DFT results

α-cristobalite SiO<sub>2</sub>(101) with a single-silanol density of 4.9 nm⁻², band of the antisymmetric deformation of CH3 bonded to C (mixed with the scissor of CH2 bonded to C and N; antisymmetric deformation of CH3 bonded to N; 8 modes per cell) at the reacting site after the step O-H* + Hf(NEtMe)4 → O-Hf(NEtMe)3* + HNEtMe, cell covering 1.6 square nanometres | r²SCAN+rVV10 (remark: such values missed their lab check in r2SCAN+rVV10; the product may have lower forms) | harmonic wavenumber of the band's lowest mode 1469 cm-1 | harmonic wavenumber of the band's highest mode 1495 cm-1